Simulation summary

| Formula | System | Theory | Remark | Relaxed depth d of the O that remains, measured down from the host's highest atom [Å] | Number of original slab bonds still broken between the remaining atoms after relaxation | Post-relaxation number of new bonds between the remaining slab atoms |
|---|---|---|---|---|---|---|
| amorphous Si₃N₄ with NH₂ and NH (rearranged configuration) | one impact of a neutral 25 eV O atom, incident along the normal, on a line that passes 1.12 Å from N 4.2 Å below the top and 0.41 Å from Si 5.2 Å below the top, slab at 0 K | r2SCAN molecular dynamics | not checked against measurements; one trajectory, not a mean; a learned potential made the glass | 4.0 | 1 | 0.00 |